Calculated properties

Task: estimate the r2SCAN+SOC result for Ti2VSn (Ama2, No. 40).
Answer: enthalpy of formation -0.22 eV per atom

Q: What does LDA give for Cs2LaLuS4 (P-3m1, No. 164)?
A: The enthalpy of formation is -1.96 eV per atom.